First-principles data

| Compound | Space group | Method | Theoretical max. energy gap near E_F [eV] | Theoretical electronic gap between occupied and empty levels [eV] |
|---|---|---|---|---|
| WSi2O6 | C2/c | SCAN | 1.750 | 0.476 |